Computed values

PdAl2 intermetallic (Pnma) was studied in rev-vdW-DF2, where its density of states within about 0.4 eV of the Fermi level equals 0.245 states/eV per atom.
Within DFT (PBEsol), the (010) surface of In2GaP2As (Cm) (6.1 Å film) is found to have a surface energy of 0.71 J/m².
Pt2CuIn intermetallic (I4/mmm) was studied in DFT (r2SCAN), where its formation energy equals -0.44 eV per atom.
Within DFT (r2SCAN), a neutral vacant Rb site (VRb) (12-fold site) in Rb5H3Cl2 (C2/m) (cell size N_atoms = 30) is found to have a net spin moment of the cell of 1 μB and a largest spin moment on one atom of 0.204 μB.
Within DFT (r2SCAN), a neutral vacant Pd site (VPd) (site 1 of 2) in TiFePd4 intermetallic (Cmmm) (cell size N_atoms = 36) (remark: doubtful) is found to have a mean outward shift of the defect site's first shell of neighbours of -0.028 Å and a largest shift of a host atom of 0.056 Å.
Within DFT-LDA, a (010)-oriented surface of titanium silicide TiSi (Cmmm) (8.3 Å thin film) is found to have a calculated band gap of 0.00 eV. Experimentally, bulk TiSi (Pnma) has a band gap of 0 eV (metallic, no gap).
A (0001)-oriented surface of yttrium platinum phosphide Y2Pt6P (R-3m) (11.3 Å thin film) was studied in DFT (PBEsol), where its surface energy equals 1.16 J/m².
Within hybrid DFT (HSE06), a neutral Zr-on-Sc antisite in ScZrZn2 (Fm-3m) (32-atom cell, from the pure elements) (remark: doubtful: it includes the strain energy of another functional's geometry) is found to have a formation energy of 0.01 eV.
A (11-20)-oriented surface of scandium hafnium nitride ScHfN (P3m1) (6.4 Å thin film) was studied in hybrid DFT (HSE06), where its calculated band gap equals 0.00 eV.
Cu4ZnAl3 intermetallic (Pmma) was studied in r²SCAN+D3(BJ)-ATM, where its density of states within about 0.4 eV of the Fermi level equals 0.185 states/eV per atom.
Within HISS, As substituting for Si in Ta4SiSe8 (F-43m) (1 in 4) is found to have a density of states within about 0.4 eV of the Fermi level of 0.419 states/eV per atom.
WSSe (Pnma) was studied in r²SCAN+D3(BJ), where its lattice constant a equals 12.89 Å, its lattice constant b equals 3.231 Å, its lattice constant c equals 5.585 Å, its density equals 8.422 g/cm³, its mean distance to the nearest neighbour equals 2.443 Å and its mean spacing of the layers equals 6.444 Å.
Within r²SCAN+D3(BJ), Ba at the K position (Ba_{K}) in potassium vanadium oxide KV3O8 (P2_1/m) (1 out of 4) is found to have a net spin moment of the cell of 1 μB and a largest spin moment on one atom of 0.533 μB.
Within rMS-RPBEl, a (101)-oriented surface of MgZrAg intermetallic (P4/nmm) (12.6 Å thin film) is found to have a calculated band gap of 0.00 eV.
Ga12Al4AsN13P2 (P3m1) (long dopant–dopant distance) was studied in DFT (r2SCAN), where its density of states within about 0.4 eV of the Fermi level equals 0.033 states/eV per atom.
Within hybrid DFT (HSE06), Sr2AgZn intermetallic (P4/mmm) is found to have a density of states within about 0.4 eV of the Fermi level of 0.651 states/eV per atom.
Within DFT (PBEsol), a (110)-oriented surface of Fe5CoNi4 intermetallic (P4/mmm) (3.5 Å thin film) is found to have a work function of 4.79 eV.
Within DFT (PBEsol), Ga2Al5SiP2Sb6 (P1) (far pair) (remark: doubtful: the reference from which the result counts may be unsound) is found to have an interaction energy of the pair (negative for attraction) of -0.089 eV.
Within DFT (PBEsol), neutral H at an interstitial site (H_{i}) in scandium gold selenide Sc4AuSe3 (P2/c) (relative to the pure elements, supercell of 32 atoms) is found to have a formation energy of 0.01 eV.
Within r²SCAN+D3(BJ), a (10-10)-oriented surface of Ti3Nb3GeSi2 (P-62m) (11.8 Å thin film) is found to have a work function of 4.18 eV.
Neutral Ni on the Pd site (NiPd) in WPdNi4 intermetallic (F-43m) (cell size N_atoms = 24) was studied in DFT (r2SCAN), where its mean outward shift of the defect site's first shell of neighbours equals -0.027 Å and its largest shift of a host atom equals 0.052 Å.
the barium lead scandium oxide Ba2PbSc4O9 (R-3m) was studied in hybrid DFT (HSE06), where its volume equals 14.3 Å³ per atom.
A (010)-oriented surface of AgIn2Te3I (Cm) (4.4 Å thin film) was studied in DFT (r2SCAN), where its ionization potential equals 5.31 eV.
Mg3CdHf4Pt6 (Pm) was studied in PET-MAD-S 1.6 (machine-learned potential), where its volume equals 18.7 Å³ per atom.
The (100) surface of Ba2MgS2I2 (I4/mmm) (7.4 Å film) was studied in vdW-DF3-opt1, where its calculated band gap equals 1.65 eV.
A nanosheet of Ti2PS2 (R-3m) (1 monolayer) was studied in r²SCAN+D3(BJ), where its cleavage energy equals 0.50 J/m².
Within DFT (r2SCAN), neutral In on the P site (InP) (site 1 of 5) in ordered InP0.625As0.375 (P3m1) (relative to the pure elements, supercell of 48 atoms) is found to have a formation energy of 2.59 eV.
the vanadium silicide VSi2 (P3_212) was studied in DFT (r2SCAN), where its density of states within about 0.4 eV of the Fermi level equals 0.441 states/eV per atom.
Within DFT (r2SCAN), a (10-11)-oriented surface of calcium zinc antimonide CaZn2Sb2 (P-3m1) (13.6 Å thin film) is found to have a surface energy of 0.35 J/m².
I at the Te position (ITe) (site 2 of 3) in ordered Hg0.6Zn0.4Te (F222) (1 out of 15) was studied in DFT (r2SCAN), where its substitution energy equals 0.48 eV.
Neutral Ag on the Nb site (AgNb) in Ag3NbSe2Te2 (Cmm2) (relative to the pure elements, supercell of 32 atoms) was studied in WC (remark: doubtful: it includes the strain energy of another functional's geometry), where its formation energy equals 4.33 eV.
A nanosheet of manganese aluminum telluride MnAlTe4 (P2/m) (1 monolayer) was studied in rev-vdW-DF2+SOC, where its work function equals 5.29 eV.